Calculated properties

With DFT-HSE06, we obtain for an isolated sheet of SnTiTeS3 (on the lattice of ZrSnTeS3) a theoretical bandgap of 0.00 eV.